SCAN run on Mg2Ga (space group P-62m), Cd substituting for Mg (next to 6 Ga and 6 Mg), 1 in 24 (remark: doubtful: it includes the strain energy of another functional's geometry) finished: substitution energy = -0.01 eV